First-principles data

When Sc4FePt (space group P4/mmm) is calculated with PET-OMat-S (machine-learned potential), the ΔH_f is -0.43 eV atom⁻¹. We ran optPBE-vdW on TaTi4W5 (space group P4/mmm) and found that its ΔH_f is 0.04 eV atom⁻¹. When NbSn2S5Se (space group P3m1) is calculated with rev-vdW-DF2, the ΔH_f is -0.65 eV atom⁻¹. We ran DFT (r2SCAN) on TaTiW2 (space group P42/mmc) and found that its ΔH_f is 0.02 eV atom⁻¹.